Simulation summary

BaSr3Rh4Co4Sn8 (I4mm) by PET-OMat-S (machine-learned potential) → formation energy -0.39 eV per atom
CaRhZn2 (Cmcm) by r²SCAN → formation energy -0.44 eV per atom
GaB5N6 (P-62m) by vdW-DF3-opt2 → formation energy -1.03 eV per atom
La2Cu6P3 (P-62m) by PET-OMat-S (machine-learned potential) → formation energy -0.62 eV per atom
Ba3MgZn5Sb6 (P31m) by r²SCAN → formation energy -0.68 eV per atom
BiSbSSe2 (Pm) by r²SCAN+D3(BJ)+SOC → formation energy -0.30 eV per atom
Ru2PtNi (R3m) by GGA-PBEsol → formation energy 0.05 eV per atom
K2HgGeSe4 (I-42m) by r²SCAN+SOC (remark: doubtful: it includes the strain energy of another functional's geometry) → formation energy -0.84 eV per atom
HfAs (Cmcm) by PET-MAD-S 1.6 (machine-learned potential) → formation energy -1.04 eV per atom
FeCo4PtNi6 (Immm) by GGA-PBEsol → formation energy -0.02 eV per atom
La3PS2 (C2/m) by r²SCAN → formation energy -2.29 eV per atom
NbSn2 (I4/mmm) by PET-MAD-S 1.6 (machine-learned potential) → formation energy 0.00 eV per atom